Simulation summary

HSE06+D3 predicts that monoclinic AlF2GaS2 [Pm, No. 6] has a maximum phonon frequency at Γ (simulation cell) of 832.0 1/cm and a mixing energy relative to GaSF and AlSF in the P3m1 structure of 0.280 meV atom⁻¹.